When a (1 1 0) slab of Cu2Sc [I4/mmm, no. 139] is calculated with DFT-r2SCAN, the surface energy is 1.4 J/m2.
We ran DD-r²SCANH with spin-orbit coupling on TiZnN2 [Pna21, no. 33] and found that its calculated band gap is 3.7 eV.
We ran r²SCAN with independent particles and HSE06's gap on MnZnO3 [R-3, no. 148] and found that its Abbe number is 13.3, its spread of the onset of absorption between polarisations is 0.08 eV, its electronic permittivity by independent particles is 5.91, its limiting solar efficiency of a film 30 nm thick is 0.6 % and its absorption coefficient at 589 nm is 0.00 per μm.
We ran r²SCAN+rVV10 on GdTlK2I6 [R3, no. 146] and found that its density is 4.36 g/cm³, its energy above competing phases is 44 meV/atom and its cohesive energy is 3.15 eV/atom.
When CdBe3S4 [R3m] is calculated with DFT-r2SCAN, the density is 3.30 g/cm³, the energy above competing phases is 114 meV/atom and the cohesive energy is 4.04 eV/atom.
When a (0 0 1) slab of Sn2CdBeAs4 [I-42m, no. 121] is calculated with r²SCAN+rVV10, the surface energy is 0.9 J/m2.
When Be2ZnTe3 [Cc, no. 9] (temperature: 300) is calculated with Boltzmann equation in the hybrid HSE06, the mean lattice thermal conductivity at 300 K by the Boltzmann equation in HSE06 is 18.12 W/(m K), the lattice thermal conductivity in its worst direction at 300 K by the Boltzmann equation in HSE06 is 16.89 W/(m K), the ratio of the best direction's lattice thermal conductivity to the worst's at 300 K by the Boltzmann equation in HSE06 is 1.13, the mean width of the phonons, as a share of their frequency, at 300 K by the Boltzmann equation in HSE06 is 0.48 % and the share of the lattice thermal conductivity that is tunnelling between modes at 300 K by the Boltzmann equation in HSE06 is 0.56 %.
When Hf2TiN2 [R-3m] is calculated with DFT-r2SCAN, the shear modulus is 138 GPa and the Young's modulus is 341 GPa.